Simulation summary

| Compound | System | Theory | Remark | Result |
|---|---|---|---|---|
| CH3CH(CH3)NH2(ads) → CH3CH(CH3)NH(ads) + H(ads) on Al-terminated NiAl(100) | - | rev-vdW-DF2 | this method missed its lab check | activation energy from the adsorbed reactant 0.80 eV; transition-state energy referenced to the vapor-phase reactant -0.71 eV |
| the reaction Rh(CH2CHCHCH2)(Cp)* → Rh(CH2CHCHCH2)* + (Cp)* on Rh(111) | - | rev-vdW-DF2 | this method missed its lab check; an adsorbate's ring lies on the surface, and has nearly left its metal; the saddle has no imaginary mode on a rigid slab | activation energy from the adsorbed reactant 0.00 eV |
| the reaction Ir(acac)3* → Ir(acac)2* + acac* on Ir(111) precovered with 3.7 CO per nm² | 1.61 nm² cell, acac: acetylacetonate | r2SCAN+rVV10//rev-vdW-DF2 | the same calculation in rev-vdW-DF2 missed its lab check on clean surfaces' barriers; DFT didn't follow the whole path | activation energy from the adsorbed reactant 1.42 eV |
| reaction TiCpCl3* → TiCpCl2* + Cl* on Al-terminated Al3Ti(110) precovered with 17.1 H per nm² | surface cell area 1.4 nm² | rev-vdW-DF2 | this method missed its lab check on clean surfaces' barriers; the layer rearranges into a higher form than its reference, and a lower one may exist; the search may have missed a lower arrangement of the layer | activation energy from the adsorbed reactant 0.22 eV |
| Al(CH3)2Cl* → Al(CH3)Cl* + CH3* over RhAl(110) terminated by Al and Rh, F precoverage 11.9 nm⁻² | surface cell area 1.01 nm² | optB88-vdW//rev-vdW-DF2 | the same calculation in rev-vdW-DF2 missed its lab check on clean surfaces' barriers; the surface itself rearranges; the layer rearranges into a higher form than its reference, and a lower one may exist; an adsorbed state may be short-lived; it may split as it lands; the layer has a lower arrangement that the search missed; the saddle has no imaginary mode on a rigid slab; may include a further rebuilding of the surface | activation energy from the adsorbed reactant 0.00 eV |
| the reaction CC(O)CC(CF2)O* → CCCC(CF2)O* + O* on Al/Cu-terminated η2-CuAl(001) (axes b < c < a) | - | rev-vdW-DF2 | this method missed its lab check; the surface itself rearranges | activation energy from the adsorbed reactant 1.09 eV |
| reaction Ru(dmpd)2* → Ru(CH3C(CH)CHC(CH2)CH3)(dmpd)* + H* on Ru(0001) precovered with 5.0 H per nm² | 1.59 nm² cell, dmpd: 2,4-dimethylpentadienyl | r2SCAN+rVV10//rev-vdW-DF2 | the same calculation in rev-vdW-DF2 missed its lab check on clean surfaces' barriers; the search may have missed a lower arrangement of the layer | activation energy from the adsorbed reactant 0.25 eV; change in apparent activation energy relative to the clean surface, both measured from the gas phase 0.15 eV |
| the reaction SiH2SiH2* → 2 SiH2* on Co/Si-terminated CoSi2(110) | - | optB88-vdW//rev-vdW-DF2 | the same calculation in rev-vdW-DF2 missed its lab check; the saddle has no imaginary mode on a rigid slab; the barrier may be far too high, as the path may not begin at the reactant's lowest pose | activation energy from the adsorbed reactant 0.83 eV |
| the reaction Pt(Cp)* → Pt(cyclo[CCHCHCHCH])* + H* on Pt(111) | - | r2SCAN+rVV10//rev-vdW-DF2 | the same calculation in rev-vdW-DF2 missed its lab check; the barrier may be too low, as DFT didn't follow the whole path | activation energy from the adsorbed reactant 0.48 eV |
| elementary step CHCHCCH* → CHCCH* + CH* over Mo/Si-terminated MoSi2(110) (tetragonal phase) | - | rev-vdW-DF2 | this method missed its lab check | activation energy from the adsorbed reactant 1.51 eV |
| reaction (CH3)2NNH2* → N(CH3)2* + NH2* on Mo(110) precovered with 1.1 PhMe per nm² | surface cell area 1.75 nm² | r2SCAN+rVV10//rev-vdW-DF2 | the same calculation in rev-vdW-DF2 missed its lab check on clean surfaces' barriers | activation energy from the adsorbed reactant 0.41 eV |
| the reaction CH3N(CH3)CH2CHN(CH3)CH3* → CH3N(CH3)CH2CH* + N(CH3)2* on Ni/Si-terminated NiSi(010) (axes b < a < c) | - | RPBE//rev-vdW-DF2 | - | activation energy from the adsorbed reactant 0.69 eV |
| reaction Sc(acac)3* → Sc(acac)2* + acac* on Al/Sc-terminated Al3Sc(111) precovered with 6.9 H per nm² | 2.03 nm² cell, acac: acetylacetonate | rev-vdW-DF2 | this method missed its lab check on clean surfaces' barriers; the search may have missed a lower arrangement of the layer; DFT didn't follow the whole path | activation energy from the adsorbed reactant 1.16 eV; transition-state energy referenced to the vapor-phase reactant -1.06 eV; change in apparent activation energy relative to the clean surface, both measured from the gas phase 1.31 eV |
| the reaction Ti(CH3CH(CH2)O)(CH3CH(CH3)O)* → Ti(CH3CH(CH3)O)* + CH3CH(CH2)O* on Si/Ti-terminated Ti5Si3(0001) | - | RPBE//rev-vdW-DF2 | the program warned about an electronic state | activation energy from the adsorbed reactant 1.49 eV |
| surface dissociation step CO(ad) → C(ad) + O(ad) on RuAl(110), Al/Ru termination | - | r2SCAN+rVV10//rev-vdW-DF2 | the same calculation in rev-vdW-DF2 missed its lab check; the slab's lower magnetic state isn't used | activation energy from the adsorbed reactant 1.76 eV; transition-state energy referenced to the vapor-phase reactant -0.66 eV |
| reaction Al(CH3CH(CH2)CH3)2(Cp)* → Al(CH3CH(CH2)CH3)2* + (Cp)* on Al/Cu-terminated θ-CuAl2(101) | - | rev-vdW-DF2 | this method missed its lab check; only an estimate, as no saddle converged | activation energy from the adsorbed reactant 0.43 eV; transition-state energy referenced to the vapor-phase reactant -1.00 eV |
| the reaction Zr(N(CH3)2)(Cp)* → Zr(Cp)* + N(CH3)2* on Al-terminated D023-ZrAl3(110) | - | r2SCAN+rVV10//rev-vdW-DF2 | the same calculation in rev-vdW-DF2 missed its lab check; the barrier may be too low, as DFT didn't follow the whole path | activation energy from the adsorbed reactant 1.15 eV |
| the reaction AlCl3* → AlCl2* + Cl* on Al/Ir-terminated IrAl(110) precovered with 3.9 Al per nm² | 1.02 nm² cell | RPBE//rev-vdW-DF2 | it may split as it lands | activation energy from the adsorbed reactant 0.68 eV |
| cyclo[CH(SiCl)CHCHCHCH]* → cyclo[CH(Si)CHCHCHCH]* + Cl* over Si-terminated HfSi(210) in the b < c < a axis setting | - | r2SCAN+rVV10//rev-vdW-DF2 | the same calculation in rev-vdW-DF2 missed its lab check | activation energy from the adsorbed reactant 0.22 eV |
| reaction Ni(CH2CHCH2)(Cp)* → Ni(CH2CCH2)(Cp)* + H* on Ni-terminated δ-Ni2Si(100) (axes b < a < c) precovered with 22.9 Ni per nm² | surface cell area 1.05 nm² | RPBE//rev-vdW-DF2 | an adsorbate's ring lies on the surface, and has nearly left its metal; an adsorbed state may be short-lived; the program warned about an electronic state | activation energy from the adsorbed reactant 1.15 eV |
| SiBrCl(ads) → SiCl(ads) + Br(ads) on Si-terminated Mo5Si3(110) | - | RPBE//rev-vdW-DF2 | - | activation energy from the adsorbed reactant 0.65 eV |
| cleavage of SiH3N(CH3)2* into SiH2N(CH3)2* and H* on the (100) face of Co/Si-terminated CoSi predosed with 3.2 Me-amd per square nanometre | 1.56 nm² cell, Me-amd: N,N'-dimethylacetamidinate | RPBE//rev-vdW-DF2 | it may split as it lands; the layer has a lower arrangement that the search missed; the reactant is unbound in this method, so this means little | activation energy from the adsorbed reactant 0.29 eV |
| reaction HCl* → Cl* + H* on Si-terminated PtSi(011) (axes b < a < c) precovered with 10.1 Si per nm² | surface cell area 1.58 nm² | RPBE//rev-vdW-DF2 | - | activation energy from the adsorbed reactant 0.15 eV; Ea of the reverse step, with the products adsorbed apart as the reference 1.79 eV; transition-state energy referenced to the vapor-phase reactant 0.15 eV; change in apparent activation energy relative to the clean surface, both measured from the gas phase -0.05 eV |